Calculated properties

[WC] PtTiGe2 (Pmn21): density of states within about 0.4 eV of the Fermi energy = 0.457 states/eV per atom
[PBE0@PBE] Ge2Sb2S5, sheet, two layers, turned 180°, S over a deeper S: electron affinity = 4.53 eV